{"formula": "the reaction (CH3)2NNH2* → N(CH3)2* + NH2* on Rh(111) precovered with 2.5 Me-amd per nm²", "case": "1.57 nm² cell, Me-amd: N,N'-dimethylacetamidinate", "xc": "harmonic transition-state theory on r2SCAN+rVV10//rev-vdW-DF2", "remark": "the same calculation in rev-vdW-DF2 missed its lab check on clean surfaces' barriers; the slab's lower magnetic state isn't used; may be too fast, as any rise to the separated fragments isn't counted", "log10 of the forward rate constant in s⁻¹ (200 °C)": 9.3, "log10 of the forward rate constant in s⁻¹ (300 °C)": 10.0, "log10 of the forward rate constant in s⁻¹ (400 °C)": 10.5}